Simulation summary

In$_2$Ga$_4$Te$_3$Se$_3$ in Cm, ultrathin sheet, 1-layer-thick film; HSE06+D3(BJ); calculated direct gap E$_g$,dir 2.149 eV
K$_2$TiBr$_4$I$_2$(001) slab in C2/m, 18.7 Å thick; HSE12; calculated direct gap E$_g$,dir 2.804 eV
CaTiN2 in Pmmn, (100) surface, 7.2 Å film; hybrid DFT (HSE06); calculated direct gap E$_g$,dir 3.060 eV
InSnSe3 in P-31m; PBEsol+D3(BJ); calculated direct gap E$_g$,dir 0.618 eV
NaHgF3 in R3c, (11-20) surface, 5.9 Å film; hybrid DFT (HSE06); calculated direct gap E$_g$,dir 4.150 eV
SrHOBr in C2/m, (010) surface, 10.6 Å film; HISS; calculated direct gap E$_g$,dir 6.080 eV
CsAsH$_2$(010) slab in Cm, 14.8 Å thick; WC; calculated direct gap E$_g$,dir 1.955 eV
Cs2HfCl4Br2 in C2/m, (110) surface, 12.7 Å film; DFT (LDA); calculated direct gap E$_g$,dir 3.626 eV
Cs$_2$AgNbS$_4$(010) slab in Fddd, 14.1 Å thick; DFT (LDA); calculated direct gap E$_g$,dir 1.763 eV
strontium iodide (SrI$_2$) in R-3m, ultrathin sheet, layer count 2; HISS; calculated direct gap E$_g$,dir 5.738 eV; reciprocal of the direction-averaged inverse hole effective mass 3.847 m_e
Tl2PtCl6 in Fm-3m; hybrid DFT (HSE06); calculated direct gap E$_g$,dir 3.029 eV
TiMnPtAl in F-43m; HISS; calculated direct gap E$_g$,dir 2.263 eV; reciprocal of the direction-averaged inverse hole effective mass 0.512 m_e
Sr$_2$Sn, thin (001)-oriented layer, about 10 Å thick, with calcium in place of the outermost strontium; HISS; calculated direct gap E$_g$,dir 0.636 eV
CdSn$_4$Se$_5$(110) slab in I4/m, 13.2 Å thick; hybrid DFT (HSE06); calculated direct gap E$_g$,dir 1.167 eV
Sr2GeN2 in Cmce, (110) surface, 7.3 Å film; DFT-PBEsol; calculated direct gap E$_g$,dir 0.698 eV
cadmium telluride (CdTe) in Pmmn; N12; calculated direct gap E$_g$,dir 0.724 eV [observed: CdTe (zinc blende, F-43m): band gap 1.5 eV]